DFT results

Ag3LaGa2O6 in C2/m | PBEsol (remark: doubtful: the cell and its end members may not have kept one structure) | energy of mixing ΔE_mix (reference states: AgGaO2 and AgLaO2, both in space group R-3m) 82.05 meV atom⁻¹